First-principles data

compound, system, theory, remark, result
pristine platinum (111) substrate, "O atom (bonded to H and C, and to Pt of the surface) of intact adsorbed EtOH, adsorption density 0.94 nm⁻²", r2SCAN ΔSCF on r2SCAN+rVV10 geometries, not checked against measurements, "core-level O 1s binding-energy shift (relative to O bonded to H and C in gaseous EtOH, after adding the adsorbate-free surface's work function) -0.75 eV; initial-state part of the O 1s shift (relative to O bonded to H and C in gaseous EtOH, after adding the adsorbate-free surface's work function) 2.68 eV; final-state (screening) part of the O 1s shift (relative to O bonded to H and C in gaseous EtOH, after adding the adsorbate-free surface's work function) -3.43 eV"
amorphous In-Ga-Zn-O (In:Ga:Zn = 1:3:6), "O atom (neighbours Ga at 1.92 Å (which has 5 O), Zn at 1.97 Å (5 O), Zn at 1.98 Å (4 O), Zn at 2.08 Å (4 O)), melt-quench model no. 5, without defects", LAK ΔSCF on r2SCAN geometries, not checked against measurements; a learned potential made the glass, O 1s BE shift vs. mean O BE of the defect-free film -0.12 eV
amorphous Al2O3 on amorphous InGa3Zn2O8, O atom (bonded to 2 Al at 1.76 to 1.91 Å and 1 In at 2.11 Å; 0.9 Å into the amorphous Al2O3 from the interface) in a stack, HSE06 ΔSCF, atoms' shifts narrowly missed their lab check; one small model of the interface, O 1s binding energy shift relative to the average inside the amorphous Al₂O₃ -0.34 eV
Al₂O₃ on SiO₂ (both amorphous), O atom (bonded to 3 Si at 1.70 to 1.81 Å; 3.6 Å from the defect's centre; 3.6 Å into the amorphous SiO2 from the interface) at an O vacancy (charge +2; 2.9 Å into the amorphous SiO2 from the interface) in a stack, PBEsol ΔSCF on HSE06 geometries, atoms' shifts narrowly missed their lab check; one small model of the interface; includes this model's interface dipole, ΔBE(O 1s) vs. the interior mean of defect-free amorphous Al₂O₃ 3.79 eV; O 1s initial-state shift with respect to the average binding energy in the interior of the amorphous Al₂O₃ without the defect 3.46 eV; final-state contribution to the O 1s core-level shift relative to the mean line inside defect-free amorphous Al₂O₃ 0.33 eV
SiO2 on Si(110), O atom (bonded to 2 Si at 1.64 to 1.67 Å with an angle of 141°; 2.6 Å from the defect's centre; 0.4 Å into the Si from the interface) at a Si vacancy (charge -1; spin moment 1 μB; 2.9 Å into the Si from the interface) in a stack, r2SCAN ΔSCF on HSE06 geometries, atoms' shifts narrowly missed their lab check; one small model of the interface; the mean of any spin-split line, ΔEB(O 1s) relative to the same atom in the defect-free system -0.27 eV
non-crystalline Ga-Zn oxide of metal composition Ga:Zn = 5:1, "O atom (neighbours Ga at 1.80 Å (which has 3 O), Ga at 1.90 Å (4 O), Ga at 1.92 Å (5 O); 2.82 Å from the defect) at an O vacancy holding one H (charge +1; as H on metal; the missing O was bonded to 3 Ga; nearest metals Ga at 1.7 Å, Ga at 1.8 Å, Ga at 2.6 Å, Ga at 3.3 Å and Ga at 3.4 Å)", LAK ΔSCF on r2SCAN geometries, "not checked against measurements; a learned potential made the glass; includes a lasting rearrangement of the glass; without the cell's charged background, about 0.2 eV higher per unit of positive charge", O 1s BE shift vs. mean O BE of the defect-free film 0.61 eV
bare (10-10) face of beta-Si₃N₄, "O atom (in C2H3O2; bonded to C, and to Si of the surface; one of 2 alike) of reacted acetic acid (split into C2H3O2 (on Si) and H (on N)), adsorption density 0.76 nm⁻²", HSE06 ΔSCF on r2SCAN+rVV10 geometries, "not checked against measurements; other products may be lower; less sure, as electrons probably drifted into a level that the hole pulls down", "EB(O 1s) − EB(O 1s, O bonded to C in AcOH gas) 2.21 eV"
amorphous SiO2 with 4.1 OH per nm², "O atom (in BHO; bonded to H and B; accepting an H bond from O, donating an H bond to O) of the adsorbed product of the step O-H* + O-B(OH)2* → (O)2B(OH)* + H2O (earlier: BCl3 binds at O-H and loses Cl as HCl, then H2O replaces the grafted group's Cl with OH, releasing HCl (twice)), coverage 0.69 per nm²", PBEsol ΔSCF on r2SCAN+rVV10 geometries, "not checked against measurements; one small patch, and a learned potential made the glass; the surface is metastable, as it has a lower form; the product may have lower forms", XPS chemical shift of O 1s vs. O bonded to 2 H in H₂O(g) -1.09 eV
amorphous HfO2 on amorphous InGaZn4O7, "O atom (bonded to 1 In at 2.00 Å, 1 Hf at 2.00 Å and 1 Zn at 2.04 Å; bonded to the added In; 1.2 Å into the amorphous HfO2 from the interface) at In on Hf's site (charge -1; 0.6 Å into the amorphous HfO2 from the interface) in a stack", HSE06 ΔSCF, atoms' shifts narrowly missed their lab check; one small model of the interface, ΔBE(O 1s) vs. the interior mean of defect-free amorphous HfO₂ -0.84 eV
HfO₂ on InGa₃Zn₂O₈ (both amorphous), "O atom (bonded to 2 Ga at 1.89 to 1.96 Å, 1 In at 2.14 Å and 1 Zn at 2.22 Å; 3.6 Å from the defect's centre; 2.6 Å into the amorphous InGa3Zn2O8 from the interface) at an O vacancy with 2 N in place of 2 O beside it (charge +6; 0.5 Å into the amorphous InGa3Zn2O8 from the interface) in a stack", r2SCAN ΔSCF on HSE06 geometries, atoms' shifts narrowly missed their lab check; one small model of the interface; includes a wider rearrangement of the stack; an unsure alignment; atoms move off their sites; the defect has rebonded away from its first site, ΔBE(O 1s) vs. the interior mean of defect-free amorphous InGa₃Zn₂O₈ 1.04 eV
hydroxylated m-HfO₂(-111) slab with 2.3 singly coordinated and 2.3 bridge-bonded OH groups per nm² of surface, "O atom (bonded to S, and to Hf of the surface; one of 2 alike) of intact adsorbed MeSO3H, adsorption density 0.76 nm⁻²", HSE06 ΔSCF on r2SCAN+rVV10 geometries, "not checked against measurements; at best metastable, as a reacted form is lower", O 1s binding energy minus that of O bonded to S in gaseous CH3SO3H 0.02 eV
TiN(111)/o-Hf₀.₅Zr₀.₅O₂/TiN(111) heterostructure with extra O at an areal density of 5.6 nm⁻², "O atom (bonded to 1 Si at 1.65 Å, 1 Zr at 2.11 Å and 1 Hf at 2.12 Å; bonded to the added Si; 3.8 Å into the orthorhombic Hf0.5Zr0.5O2 from the electrode's outer plane that the polarization points away from) at Si on Zr's site (3.2 Å into the orthorhombic Hf0.5Zr0.5O2 from the electrode's outer plane that the polarization points away from) in a stack", LAK ΔSCF on r2SCAN geometries, atoms' shifts narrowly missed their lab check; one small model of the interface; the oxide has a head-to-head domain wall; the shift's zero is unsure by a few tenths of an eV, O 1s core-level shift vs. the average line 3–5.5 Å from the metal in pristine orthorhombic Hf₀.₅Zr₀.₅O₂ 0.53 eV